* orthorhombic scandium disilicide (Cmcm), shear strain of +1.5% between the [010] and [100] directions: HSE06 hybrid DFT density of states N(E) averaged over approximately EF ± 0.2 eV 0.297 states/eV per atom, strain energy 1.092 meV/atom, shear stress component 1.369 GPa
* trigonal HfZrPtS6 (P3m1): r²SCAN+D3(BJ) atomic volume 21.1 Å3/atom
* elpasolite Cs2KGaF6: r2SCAN meta-GGA ρ 4.484 g/cm3, average distance from each atom to its closest neighbor 2.235 angstrom, length of lattice vector a 8.979 angstrom, ⟨d⟩ from the Ga site to its 6 NNs 1.913 angstrom
* FePd6Ir (P4/mmm): DFT (PBEsol) (remark: doubtful) ρ 12.93 g/cm3, average distance from each atom to its closest neighbor 2.705 angstrom, length of lattice vector a 3.857 angstrom, unit-cell edge length c 7.652 angstrom, ⟨d⟩ from the Ir site to its 12 NNs 2.733 angstrom
* monoclinic CrTa4NbB6 (P2/m): optB86b-vdW density of states N(E) averaged over approximately EF ± 0.4 eV 0.306 states/eV per atom
* orthorhombic lead carbonate (Pmmn), under 2 GPa: revTPSS computed min. direct gap 3.841 eV [lab value: PbCO3 (Pnma) at ambient pressure: band gap = 4.4 eV]
* tetragonal NiZnAs (P4/nmm): PET-OMat-S (machine-learned potential) Debye characteristic temperature from elastic data 319.1 K
* Na2MgZrSeS3 (C2/m), C2/m order with 50% unlike pairs: r2SCAN meta-GGA atomic volume 20.8 Å3/atom